Calculated properties

Calculations on the reaction [C2H6N]* + Ru(tmm)(CO)3 → [C2H6N]Ru(tmm)(CO)2* + CO (Ru(tmm)(CO)3 = tricarbonyl(trimethylenemethane)ruthenium) at a full inhibitor layer of (dimethylamino)trimethylsilane (bound by SiMe3(NMe2) → SiC3H9* + C2H6N*; 0.8 per nm²) on adsorbate-free amorphous HfO2 (supercell area of 1.19 nm²) with ωB97M-V//r²SCAN+rVV10 (remark: not checked against measurements; an unconfirmed saddle; one patch of a glass that a learned potential made) yield a transition-state energy (relative to the separated reactants) of 1.09 eV and an activation barrier (from the adsorbed state) of 2.13 eV. With transition-state theory on r²SCAN+rVV10, we obtain for the reaction [C4H9S]* + Ta(NtBu)(NMe2)3 → NMe2* + [C4H9S]Ta(NtBu)(NMe2)2 (Ta(NtBu)(NMe2)3 = (tert-butylimido)tris(dimethylamido)tantalum) at a full inhibitor layer of butanethiol (bound by BuSH → C4H9S* + ½ H2; 6.1 per nm²) on clean copper (111) surface (A = 1.48 nm², P = 10 Pa) (remark: not checked against measurements; a surface atom is drawn up, over an unknown barrier; an inhibitor lifts off the surface, over an unknown barrier; from a constrained structure, not a true saddle; the final products' energy is unknown; with estimated vibrations) a log10 of the net rate per site in s⁻¹, ignoring competing reactions (150 °C) of -41.7, a log10 of the net rate per site in s⁻¹, ignoring competing reactions (250 °C) of -34.8 and a log10 of the net rate per site in s⁻¹, ignoring competing reactions (350 °C) of -30.1.